We ran DFT-r2SCAN on a Ga atom (with a share of the trapped electrons; neighbours O at 1.84, 1.89 and 1.98 Å; nearest metal Zn at 2.45 Å; 2.1 Å from the defect) at an O vacancy (charge 0; the missing O was bonded to 1 In, 1 Ga and 2 Zn; nearest metals Zn at 1.8 Å, Ga at 2.1 Å, In at 2.5 Å, Zn at 2.6 Å and Zn at 2.9 Å) in a-In–Ga–Zn–O with cation ratio In:Ga:Zn = 1:1:2 (remark: not checked against measurements; a learned potential made the glass; with the core hole its sign may differ) and found that its initial-state Ga 1s binding-energy shift (relative to its element's mean in the defect-free film) is -0.20 eV and its initial-state Ga 1s binding-energy shift (relative to the same atom without the defect) is -0.21 eV.

We ran DFT-r2SCAN on a Ga atom (bonded to 4 O; 1.70 Å from the defect) at an O vacancy (charge 0; the missing O was bonded to 2 Ga and 1 Zn; nearest metals Ga at 1.6 Å, Zn at 1.6 Å, Ga at 1.7 Å, Zn at 3.1 Å and In at 3.3 Å) in glassy InGaZnO₄ (remark: not checked against measurements; a learned potential made the glass; with the core hole its sign may differ) and found that its initial-state Ga 1s binding-energy shift (relative to its element's mean in the defect-free film) is 0.55 eV and its initial-state Ga 1s binding-energy shift (relative to the same atom without the defect) is 0.46 eV.

When a Ga atom (bonded to 4 O; 2.60 Å from the defect) at interstitial H (charge +1; as a hydroxyl; nearest metals Ga at 2.4 Å, Ga at 2.5 Å, Ga at 2.6 Å, Ga at 2.6 Å and In at 2.7 Å) in a-In–Ga–Zn–O with cation ratio In:Ga:Zn = 1:4:1 is calculated with DFT-r2SCAN (remark: not checked against measurements; a learned potential made the glass; without the cell's charged background, about 0.2 eV higher per unit of positive charge; with the core hole its sign may differ), the initial-state Ga 1s binding-energy shift (relative to its element's mean in the defect-free film) is 0.34 eV and the initial-state Ga 1s binding-energy shift (relative to the same atom without the defect) is 0.18 eV.

When a Ga atom (with a share of the trapped electrons; neighbours O at 1.86, 1.97, 1.99 and 1.99 Å; nearest metal In at 2.78 Å; 1.85 Å from the defect) at an O vacancy (charge 0; the missing O was bonded to 2 In and 1 Ga; nearest metals In at 1.6 Å, Ga at 1.9 Å, In at 2.0 Å, Ga at 3.2 Å and Ga at 3.2 Å) in a-In–Ga–Zn–O with cation ratio In:Ga:Zn = 1:3:2 is calculated with DFT-r2SCAN (remark: not checked against measurements; a learned potential made the glass; with the core hole its sign may differ), the initial-state Ga 1s binding-energy shift (relative to its element's mean in the defect-free film) is 0.80 eV and the initial-state Ga 1s binding-energy shift (relative to the same atom without the defect) is 0.59 eV.

When a Ga atom (bonded to 4 O and 1 H; to 5 O without the defect; 1.85 Å from the defect) at an O vacancy holding two H (charge +2; as one H on metal and a hydroxyl; the missing O was bonded to 1 Ga and 3 Zn; nearest metals Ga at 1.9 Å, Zn at 1.9 Å, Zn at 2.1 Å, Zn at 2.8 Å and Zn at 3.3 Å) in amorphous Ga-Zn oxide (Ga:Zn = 1:2) is calculated with DFT-r2SCAN (remark: not checked against measurements; a learned potential made the glass; without the cell's charged background, about 0.2 eV higher per unit of positive charge; with the core hole its sign may differ), the initial-state Ga 1s binding-energy shift (relative to its element's mean in the defect-free film) is 0.42 eV and the initial-state Ga 1s binding-energy shift (relative to the same atom without the defect) is 0.27 eV.

When a Ga atom (bonded to 4 O; 3.39 Å from the defect) at interstitial H (charge -1; as H on metal; nearest metals In at 1.8 Å, Ga at 2.1 Å, Ga at 3.1 Å, Ga at 3.4 Å and Ga at 3.7 Å) in amorphous InGaO_x (In/Ga = 1/2) is calculated with DFT-r2SCAN (remark: not checked against measurements; a learned potential made the glass; usually not the lowest form at this charge; without the cell's charged background, about 0.2 eV higher per unit of positive charge; with the core hole its sign may differ), the initial-state Ga 1s binding-energy shift (relative to its element's mean in the defect-free film) is -0.30 eV and the initial-state Ga 1s binding-energy shift (relative to the same atom without the defect) is -0.36 eV.

We ran DFT-r2SCAN on a Ga atom (neighbours O at 1.86, 1.89 and 1.90 Å; H at 1.60 Å; nearest metal Ga at 2.99 Å; 1.6 Å from the defect) at interstitial H (charge -1; as H on metal; nearest metals Ga at 1.6 Å, Ga at 2.1 Å, Zn at 2.9 Å, Ga at 3.2 Å and Ga at 3.2 Å) in a-In–Ga–Zn–O with cation ratio In:Ga:Zn = 2:1:2 (remark: not checked against measurements; a learned potential made the glass; usually not the lowest form at this charge; without the cell's charged background, about 0.2 eV higher per unit of positive charge; with the core hole its sign may differ) and found that its initial-state Ga 1s binding-energy shift (relative to its element's mean in the defect-free film) is 0.20 eV and its initial-state Ga 1s binding-energy shift (relative to the same atom without the defect) is -0.14 eV.

We ran DFT-r2SCAN on a Ga atom (bonded to 5 O; 3.48 Å from the defect) at an O vacancy (charge +2; the missing O was bonded to 2 Ga and 1 Zn; nearest metals Ga at 2.0 Å, Zn at 2.4 Å, Ga at 2.9 Å, Ga at 3.0 Å and Ga at 3.1 Å) in amorphous GaZnO_x (Ga/Zn = 5/1) (remark: not checked against measurements; a learned potential made the glass; includes a lasting rearrangement of the glass; without the cell's charged background, about 0.2 eV higher per unit of positive charge; with the core hole its sign may differ) and found that its initial-state Ga 1s binding-energy shift (relative to its element's mean in the defect-free film) is 0.07 eV and its initial-state Ga 1s binding-energy shift (relative to the same atom without the defect) is 0.10 eV.

We ran DFT-r2SCAN on a Ga atom (bonded to 4 O; 3.60 Å from the defect) at an O vacancy holding two H (charge 0; as two H on metals; the missing O was bonded to 2 In, 1 Ga and 1 Zn; nearest metals In at 1.8 Å, Ga at 2.1 Å, Zn at 2.4 Å, In at 2.4 Å and In at 3.4 Å) in a-In–Ga–Zn–O with cation ratio In:Ga:Zn = 2:3:1 (remark: not checked against measurements; a learned potential made the glass; with the core hole its sign may differ) and found that its initial-state Ga 1s binding-energy shift (relative to its element's mean in the defect-free film) is 0.08 eV and its initial-state Ga 1s binding-energy shift (relative to the same atom without the defect) is -0.06 eV.

When a Ga atom (bonded to 5 O; to 4 O without the defect; 2.42 Å from the defect) at interstitial H (charge -1; as a hydroxyl; nearest metals Zn at 2.4 Å, Ga at 2.4 Å, Zn at 2.6 Å, Ga at 2.9 Å and Zn at 3.2 Å) in amorphous In-Ga-Zn oxide (In:Ga:Zn = 1:3:6) is calculated with DFT-r2SCAN (remark: not checked against measurements; a learned potential made the glass; it may ionize in a larger cell; metals trap two of the electrons, and in HSE06 such forms are almost never as stable as charge +1; without the cell's charged background, about 0.2 eV higher per unit of positive charge; with the core hole its sign may differ), the initial-state Ga 1s binding-energy shift (relative to its element's mean in the defect-free film) is -0.44 eV and the initial-state Ga 1s binding-energy shift (relative to the same atom without the defect) is -0.33 eV.

When a Ga atom (bonded to 4 O; 2.46 Å from the defect) at an O vacancy holding two H (charge +2; as one H on metal and a hydroxyl; the missing O was bonded to 3 Ga; nearest metals Ga at 1.6 Å, Ga at 2.0 Å, Ga at 2.7 Å, Ga at 3.4 Å and Ga at 3.4 Å) in amorphous Ga-Zn oxide (Ga:Zn = 2:1) is calculated with DFT-r2SCAN (remark: not checked against measurements; a learned potential made the glass; includes a lasting rearrangement of the glass; without the cell's charged background, about 0.2 eV higher per unit of positive charge; with the core hole its sign may differ), the initial-state Ga 1s binding-energy shift (relative to its element's mean in the defect-free film) is 0.32 eV and the initial-state Ga 1s binding-energy shift (relative to the same atom without the defect) is 0.12 eV.

We ran DFT-r2SCAN on a Ga atom (bonded to 4 O; 3.24 Å from the defect) at interstitial H (charge -1; as H on metal; nearest metals Ga at 1.5 Å, Ga at 2.9 Å, Ga at 2.9 Å, Ga at 3.0 Å and Ga at 3.0 Å) in glassy Ga₂O₃ (remark: not checked against measurements; a learned potential made the glass; usually not the lowest form at this charge; includes a lasting rearrangement of the glass; without the cell's charged background, about 0.2 eV higher per unit of positive charge; with the core hole its sign may differ) and found that its initial-state Ga 1s binding-energy shift (relative to its element's mean in the defect-free film) is 0.20 eV and its initial-state Ga 1s binding-energy shift (relative to the same atom without the defect) is 0.18 eV.

When a Ga atom (bonded to 5 O; 3.87 Å from the defect) at interstitial H (charge +1; as a hydroxyl; nearest metals Ga at 2.3 Å, Ga at 2.5 Å, Zn at 2.6 Å, In at 2.7 Å and Zn at 3.2 Å) in a-In–Ga–Zn–O with cation ratio In:Ga:Zn = 2:2:1 is calculated with DFT-r2SCAN (remark: not checked against measurements; a learned potential made the glass; without the cell's charged background, about 0.2 eV higher per unit of positive charge; with the core hole its sign may differ), the initial-state Ga 1s binding-energy shift (relative to its element's mean in the defect-free film) is -0.23 eV and the initial-state Ga 1s binding-energy shift (relative to the same atom without the defect) is 0.07 eV.

We ran DFT-r2SCAN on a Ga atom (bonded to 4 O; 2.54 Å from the defect) at an O vacancy (charge +2; the missing O was bonded to 2 In and 1 Ga; nearest metals In at 2.1 Å, Ga at 2.5 Å, In at 2.6 Å, In at 3.2 Å and In at 3.3 Å) in amorphous InGaO_x (In/Ga = 1/1) (remark: not checked against measurements; a learned potential made the glass; includes a lasting rearrangement of the glass; without the cell's charged background, about 0.2 eV higher per unit of positive charge; with the core hole its sign may differ) and found that its initial-state Ga 1s binding-energy shift (relative to its element's mean in the defect-free film) is -0.20 eV and its initial-state Ga 1s binding-energy shift (relative to the same atom without the defect) is 0.12 eV.

When a Ga atom (neighbours O at 1.83, 1.83 and 1.85 Å; H at 1.69 Å; nearest metal Zn at 2.91 Å; 1.69 Å from the defect) at an O vacancy holding two H (charge +2; as one H on metal and a hydroxyl; the missing O was bonded to 1 Ga and 2 Zn; nearest metals Ga at 1.8 Å, Zn at 1.9 Å, Zn at 2.9 Å, Ga at 3.3 Å and Zn at 3.4 Å) in a-In–Ga–Zn–O with cation ratio In:Ga:Zn = 1:1:4 is calculated with DFT-r2SCAN (remark: not checked against measurements; a learned potential made the glass; without the cell's charged background, about 0.2 eV higher per unit of positive charge; with the core hole its sign may differ), the initial-state Ga 1s binding-energy shift (relative to its element's mean in the defect-free film) is 0.71 eV and the initial-state Ga 1s binding-energy shift (relative to the same atom without the defect) is 0.63 eV.